1. thermal ALD of Cu on Cu(111) from Cu(hfac)2, then N2O, doses: 10 Pa for 2 s then 100 Pa for 10 s, with 5 s purges, hfac: hexafluoroacetylacetonate: a mean-field microkinetic model on rev-vdW-DF2 (worse than guessing on published processes) (remark: this model missed its lab check; the precursor already loosens a ligand as it lands; the model has no sink for the precursor's carbon, so any that stays limits growth; saturation is unsure, as dense layers rebuild the surface; no growth of Cu, with solid C favoured; that may be false, as this functional puts deposition too far uphill) net growth per cycle (GPC) of Cu at 100 °C 0.00 atoms/nm², net growth per cycle (GPC) of Cu at 200 °C 0.00 atoms/nm²